Computed values

1. FeTeO₃F (P2₁/c, monoclinic), Cuᵢ⁰, 48 atoms/cell: DFT (PBEsol) (remark: not the ground state) total spin magnetic moment of the cell 39 μ_B, max. atomic spin moment m_s 3.848 μ_B
2. Nb₄O₅ (P4₂/nmc, tetragonal), Mg(Nb), substituted fraction x = 1/16: r2SCAN+SOC DOS within ~0.4 eV of E_F 0.291 states/eV per atom
3. Ba₂Ag₃In₄Ga (P4̄m2, tetragonal), V(Ag)⁰ (4-fold site), 30 atoms/cell: WC DOS within ~0.4 eV of E_F 0.560 states/eV per atom
4. ordered PbSe₀.₃₇₅Te₀.₆₂₅ (P2/m, monoclinic), Sb(Te) (site 1 of 3), substituted fraction x = 1/10: r2SCAN meta-GGA unit cell dimension a 9.003 angstrom, lattice constant b 6.403 angstrom, c-axis lattice parameter 10.12 angstrom, average distance from the dopant site to its 6 nearest neighbors 3.166 angstrom, ΔV/V (per-atom volumes) -0.527 %
5. PtPd12Sn3 (P4/mmm), neutral Pd vacancy (site 3 of 5), 32-atom cell: r2SCAN meta-GGA mean outward displacement of first-shell atoms from the defect site -0.041 angstrom, maximum displacement of a host atom from its unrelaxed position 0.070 angstrom
6. Y₅ScN₆ (C2/m, monoclinic): PET-OMat-S+D3(BJ) (machine-learned potential) K_0 166 GPa
7. Hf₃GaC (Cmcm, orthorhombic), V(C)⁰, 30 atoms/cell: HSE12s DOS within ~0.4 eV of E_F 0.452 states/eV per atom
8. Pt₂AlIn₂ (Cm, monoclinic): HSE06 hybrid DFT mean atomic volume 18.9 Å³/atom